Simulation summary

At the BEEF-vdW level, a sheet of DySI in Pmmn (1 layer) (remark: not the ground state) shows an EA of 6.5 eV.
According to DFT (PBEsol), Cu1 S1 Te1 Y1 (100) in P2_1/c, monoclinic (12.4 Å thick film) has an EA of 3.6 eV.
At the optB88-vdW level, Ag1 Ba1 Sb1 Se3 (010) in P2_1/m, monoclinic (10.6 Å thick film) shows an EA of 3.5 eV.
At the DFT (PBEsol) level, Bi4 Cd1 Ga4 S1 (010) in R3m, rhombohedral (4.4 Å thick film) shows an EA of 3.7 eV.
At the HSE06 hybrid DFT level, the (010) surface of InSb2Se in P-1 (20.9 Å film) shows an EA of 3.9 eV.
According to PBEsol+D3(BJ), the (100) surface of Rb2AsOF5 in I4mm (5.9 Å film) has an EA of 2.1 eV.
At the DFT (PBEsol) level, Lu1 O6 Sc1 Y2 (010) in P2_1/c, monoclinic (10.9 Å thick film) shows an EA of 2.2 eV.
At the r2SCAN meta-GGA level, Cd1 Fr1 I3 (001) in C2/m, monoclinic (6.1 Å thick film) shows an EA of 2.4 eV.
According to sX-LDA, the (100) surface of Cd2HgTe3 in Pmn21 (9.2 Å film) has an EA of 4.2 eV.
According to DFT (PBEsol), the (11-20) surface of ScBN2 in P3m1 (6.1 Å film) has an EA of 1.5 eV.
According to HSE06+D3, an ultrathin sheet of Hf2 Pt1 S3 Se3 in Cm, monoclinic (1L) has an EA of 4.5 eV.
According to DFT-LDA, wurtzite CdO (11-20) in P6_3mc, hexagonal (14.5 Å thick film) has an EA of 5.9 eV.
At the DFT (PBEsol) level, Pb4 Se4 Sn1 Te1 (010) in Cm, monoclinic (4.3 Å thick film) shows an EA of 3.4 eV.
According to r2SCAN meta-GGA, the (001) surface of NaFeGe2O6 in C2/c (5.3 Å film) (remark: not the ground state) has an EA of 5.7 eV.
According to PBEsol+D3(BJ), a sheet of In3GaSe4 (remark: doubtful) has an EA of 4.3 eV.
According to r2SCAN+D3(BJ), a sheet of VSnS4 in Pmn21 (1 layer) (remark: doubtful) has an EA of 6.2 eV.
At the r2SCAN meta-GGA level, α-Rb2Te (110) (9.4 Å thick film) shows an EA of 1.2 eV. Experimentally, Rb2Te (phase not stated) has an electron affinity of 0.5 eV.
At the DFT (PBEsol) level, Sc2 Te3 (010) in C2/m, monoclinic (12.2 Å thick film) shows an EA of 4.4 eV.
According to HISS, orthorhombic perovskite YInO3 (001) (10.9 Å thick film) has an EA of 2.9 eV.
At the HSE06 hybrid DFT level, a (001) slab of O4 W1 Zn1 (approximately 8 Å in thickness, {101}-oriented in the parent tetragonal frame, sulfur in place of the outermost oxygen) shows an EA of 5.3 eV.
According to r2SCAN+D3(BJ), an ultrathin sheet of Sb4 Se3 Te3 in Cm, monoclinic (1L) (remark: doubtful) has an EA of 4.5 eV.
At the r2SCAN+D3(BJ)-ATM level, As2 Ga1 In5 Sb4 (100) in C2, monoclinic (13.4 Å thick film) shows an EA of 4.2 eV.
At the HSE06 hybrid DFT level, As2 Sr3 (010) in Immm, orthorhombic (11.9 Å thick film) shows an EA of 2.5 eV.
According to DFT (PBEsol), the (100) surface of CsNa2TaS4 in I-42m (7.2 Å film) has an EA of 3.3 eV.